Simulation summary

| Compound | Symmetry | Theory | Result |
|---|---|---|---|
| MgFeGe2O6 | C2/c | r²SCAN+U shifted to the HSE06 gap | refractive index at 589 nm (at 37° from c) 1.88; refractive index at 589 nm (along b) 1.90; refractive index at 589 nm (at 47° from a) 1.92 |
| NaCrNpO6 | C2/c | r²SCAN shifted to the HSE06 gap | refractive index at 589 nm (at 11° from c) 2.02; refractive index at 589 nm (along b) 2.47; refractive index at 589 nm (at 12° from a) 2.61 |